Calculated properties

Compound & Symmetry & Case & Method & Remark & Result & measured \\
\hline
ordered MgSiP₀.₅As₁.₅ & C2 & - & DFT-PBEsol & - & orientationally averaged effective hole mass (harmonic average) 0.252 m_e; Hill shear modulus 28.11 GPa; aggregate Young's modulus Y (VRH) 73.75 GPa; ν_VRH 0.312; polycrystalline longitudinal sound velocity 5.572 km s⁻¹; transverse sound velocity v_t of the polycrystalline aggregate 2.914 km s⁻¹ & - \\
NaCdSb & P4/nmm & on the lattice of NaMgSb & DFT (r2SCAN) & - & calculated lowest direct band-gap energy E_dir 0.415 eV & - \\
MgTiCuZn & F-43m & 5 GPa & hybrid DFT (HSE06) & without LO-TO splitting & highest phonon wavenumber at q = 0 (without LO–TO splitting) 306 cm⁻¹ & - \\
Zr5W & C2/m & on the lattice of Ta5W & PET-MAD-S 1.6 (machine-learned potential) & - & lowest zone-center optical phonon frequency (negative if imaginary) 67.73 cm⁻¹ & - \\
Ti₂WB₆ & R-3m & - & rSCAN & - & volume per atom 8.5 Å^3/atom & - \\
1T-PtS₂ & P-3m1 & under biaxial strain of -1.5% in the (10-10) plane & optB88-vdW & - & calculated band gap 0.37 eV & unstrained PtS2 (P-3m1): band gap 0.95 eV \\
Hf3RuZn2 & P4/mmm & - & PET-OMAD-S (machine-learned potential) & - & lowest zone-center optical phonon frequency (negative if imaginary) 71.40 cm⁻¹ & - \\
Y₄Lu₂WO₁₂ & P-1 & - & DFT (r2SCAN) & doubtful & orientationally averaged effective hole mass (harmonic average) 2.262 m_e & - \\